Computed values

With r2SCAN, we obtain for RbFeBO3 in P212121 a total magnetic moment per atom of 0.00 Bohr magnetons per atom.
Calculations on Mn2Cu3NiO6 in C2/m with r2SCAN yield a total magnetic moment per atom of 0.75 Bohr magnetons per atom.
With LDA, we obtain for NaSc2FeO6 in R-3 (on the lattice of NaLa2FeO6) a total magnetic moment per atom of 0.30 Bohr magnetons per atom.
Calculations on MnCo in Pm-3m (+3% biaxial strain in the (111) plane, other dimensions held) with PBEsol yield a total magnetic moment per atom of 2.02 Bohr magnetons per atom.
With PBEsol, we obtain for tetragonal Ni$_5$Pd$_3$ in I4/mmm (under biaxial strain of +1% in the (001) plane, other dimensions fixed) a total magnetic moment per atom of 0.58 Bohr magnetons per atom.
Calculations on cubic gadolinium monobismuthide in Fm$\bar{3}$m ((111) biaxial strain, ε = +0.8%) with LDA yield a total magnetic moment per atom of 3.52 Bohr magnetons per atom.
Calculations on tetragonal nickel(II) niobate in P4$_2$/mnm with PBEsol yield a total magnetic moment per atom of 0.22 Bohr magnetons per atom.
Calculations on monoclinic Cr$_2$VTe$_4$ in C2/m ((001) biaxial strain, ε = -1%) with LDA yield a total magnetic moment per atom of 1.05 Bohr magnetons per atom.
With r2SCAN, we obtain for monoclinic Co$_2$GeSi in P2$_1$/m a total magnetic moment per atom of 0.25 Bohr magnetons per atom.
With r2SCAN, we obtain for monoclinic ZrVS$_4$ in Pc (ferromagnetically ordered) a total magnetic moment per atom of 0.17 Bohr magnetons per atom.
With PBE, we obtain for a sheet of Mn2SeTe (remark: not the ground state) a total magnetic moment per atom of 1.16 Bohr magnetons per atom.
With PBEsol, we obtain for tetragonal BaCaRu$_2$O$_6$ in P4/mmm (fixed BaCaSn$_2$O$_6$ cell) a total magnetic moment per atom of 0.40 Bohr magnetons per atom.